{"compound": "ZrPt3S8", "space_group": "P-3m1, no. 164", "method": "PET-OMat-S+D3(BJ) (machine-learned potential)", "remark": "without LO-TO splitting", "highest optical phonon frequency at Γ [cm-1]": 347}
{"compound": "AgCuCdSiSe4", "space_group": "I-4, no. 82", "method": "DFT-r2SCAN", "remark": "without LO-TO splitting", "highest optical phonon frequency at Γ [cm-1]": 400}
{"compound": "Ni2AgZn", "space_group": "P4/mmm, no. 123", "method": "DFT-r2SCAN", "remark": "without LO-TO splitting", "highest optical phonon frequency at Γ [cm-1]": 249}
{"compound": "Hf3In", "space_group": "Pm-3n, no. 223", "method": "PET-OMAD-S (machine-learned potential)", "remark": "without LO-TO splitting", "highest optical phonon frequency at Γ [cm-1]": 185}
{"compound": "Be2Si2PSb3", "space_group": "C2, no. 5", "method": "PET-OMat-S (machine-learned potential)", "remark": "without LO-TO splitting", "highest optical phonon frequency at Γ [cm-1]": 551}
{"compound": "SrIrGe2", "space_group": "R-3m, no. 166", "system": "biaxially strained by +2.25% in the (0001) plane, cell otherwise fixed", "method": "DFT-HSE06", "remark": "without LO-TO splitting", "highest optical phonon frequency at Γ [cm-1]": 179}
{"compound": "Hf3TaN", "space_group": "Pm-3m, no. 221", "method": "DFT-r2SCAN", "remark": "without LO-TO splitting", "highest optical phonon frequency at Γ [cm-1]": 521}
{"compound": "ordered InTe0.5Se0.5", "space_group": "Cm, no. 8", "system": "uniaxially strained by +1% along [010]", "method": "rVV10", "remark": "doubtful: it relaxed to a cell whose proportions differ from the given one's by over 8%; without LO-TO splitting", "highest optical phonon frequency at Γ [cm-1]": 186}
{"compound": "Hf2MoPt", "space_group": "Fm-3m, no. 225", "method": "DFT-HSE06", "remark": "without LO-TO splitting", "highest optical phonon frequency at Γ [cm-1]": 203}
{"compound": "Zn2Cd3SSe4", "space_group": "Imm2", "method": "PET-MAD-S 1.6 (machine-learned potential)", "remark": "without LO-TO splitting", "highest optical phonon frequency at Γ [cm-1]": 286}
{"compound": "Ni2Cu3", "space_group": "R-3m, no. 166", "method": "EAM (force field)", "remark": "without LO-TO splitting", "highest optical phonon frequency at Γ [cm-1]": 287}
{"compound": "BeMgSi2As4", "space_group": "I-42m", "system": "on the lattice of BeMgGe2As4", "method": "DFT-PBEsol", "remark": "without LO-TO splitting", "highest optical phonon frequency at Γ [cm-1]": 485}
{"compound": "Bi2As2STe5", "space_group": "R3m", "system": "on the lattice of Bi2Sb2STe5", "method": "rVV10", "remark": "without LO-TO splitting", "highest optical phonon frequency at Γ [cm-1]": 188}
{"compound": "Tl2HgSiSe4", "space_group": "I-42m, no. 121", "system": "sheared by +2.4% between the [110] and [001] axes", "method": "SevenNet-0 (machine-learned potential)", "remark": "without LO-TO splitting", "highest optical phonon frequency at Γ [cm-1]": 350}
{"compound": "CoPt5", "space_group": "P4/mmm", "method": "DFT-r2SCAN", "remark": "without LO-TO splitting", "highest optical phonon frequency at Γ [cm-1]": 243}
{"compound": "Al4N3P", "space_group": "Cm, no. 8", "system": "sheared by +1.5% between the [010] and [100] axes", "method": "DFT-r2SCAN", "remark": "without LO-TO splitting", "highest optical phonon frequency at Γ [cm-1]": 661}